r2SCAN+U+rVV10 gives NiMn2O6 in P-31m an in-plane electron effective mass m*_ab of 1.8 m0 and an electron effective mass m_e* along the c direction of 1.5 m0.
DFT-r2SCAN gives Na3Li3Al2F12 garnet a compression modulus of 53 GPa.
r2SCAN with spin–orbit coupling predicts that CaAgP3O9 in P-1 has a spin-orbit-induced spin splitting in the valence band of 0.00 meV, a linear spin-splitting coefficient for holes of 0.00 eV Å, a conduction-band spin splitting of 0.00 meV and a conduction-band spin-splitting coefficient α of 0.00 eV Å.
DFT-r2SCAN gives La2Mg4RuAg in Amm2 a La 5d partial density of states at the Fermi level per eV per La atom of 1.14, a La 4f partial density of states at the Fermi level per eV per La atom of 0.12, a Ru 4d partial density of states at the Fermi level per eV per Ru atom of 0.64 and an Ag 4d partial density of states at the Fermi level per eV per Ag atom of 0.041.
DFT-r2SCAN predicts that Sr2MgPd2Zn in Ibam has a real part ε_1 of the complex permittivity for 633 nm light of -10 and an ε_2 at 633 nm of 10.
DFT-r2SCAN gives Na6Ge2S7 in C2/c an average Na Bader charge of 0.87 e, an average Ge Bader charge of 1.43 e and an average S Bader charge of -1.15 e.
DFT-r2SCAN predicts that Ti2Ta4W3 in P-3m1 has an unscreened Drude plasma energy of 4.83 eV, an unscreened plasma energy (minimum over polarisation directions) of 4.64 eV, an energy of the lowest plasmon mode of 22.10 eV, an opaque-surface solar absorptance α_sol of 36 %, a T_vis of a 10 nm film of 28 % and a width of the hyperbolic frequency range of 0.00 eV.
DFT-r2SCAN gives Sc3Mg2Ir in Cmmm a density of states at the Fermi level with spin-orbit coupling of 0.59 per eV per atom and a cohesive energy E_c including the spin-orbit interaction of 4.08 eV per atom.
DFT-HSE06 gives NiB12H12 in C2/c a calculated VBM–CBM gap of 3.55 eV.
DFT-r2SCAN predicts that Nb2Ni3Ir3 in Pmmm has a mean imaginary dielectric constant ε₂ due to interband transitions at wavelengths of 800 to 2500 nm of 46.
DFT-r2SCAN gives Sc4Sb2O in I4/mmm an average Sc Bader charge of 1.44 e, an average Sb Bader charge of -2.14 e and an average O Bader charge of -1.50 e.
DFT-r2SCAN gives Y6MgNi2 in Immm a L* of 78, a CIELAB a* of 2, a CIELAB yellow-blue coordinate b* of 2 and a metric chroma C*_ab of 3.
DFT-r2SCAN gives WCrFeAl in F-43m a L* of 80, a CIELAB a* of 0.00, a CIELAB yellow-blue coordinate b* of -1 and a metric chroma C*_ab of 1.
DFT-r2SCAN predicts that YScSi2 in Amm2 has a resistivity–mean free path product along the worst axis of 48.6 ×10⁻¹⁶ Ω m².
DFT-r2SCAN gives CsK3Zn2H8 in P-3m1 a mean Bader basin volume V_Bader of Cs of 40.8 Å³, a mean Bader basin volume V_Bader of K of 23.0 Å³, a mean Bader basin volume V_Bader of Zn of 18.2 Å³ and a mean Bader basin volume V_Bader of H of 13.9 Å³.
r2SCAN+rVV10 predicts that Pb3Sb2Te2S4 in R-3m has a V/N of 27.9 Å3/atom.